monoclinic CuIr₂La₂ [C2/m] was studied in r²SCAN, where its mean density of states in a window of roughly ±0.4 eV centred on E_F equals 0.566 states/eV per atom.